Computed values

DFT (PBEsol) gives HfGeSi4N8 (Pm) a transverse speed of sound in a polycrystal of 2.862 km/s and an elastic Debye temperature of 425.0 K.
DFT (PBEsol) predicts that SnGe2SiO8 (Cmmm) has a transverse speed of sound in a polycrystal of 4.655 km/s and an elastic Debye temperature of 723.1 K.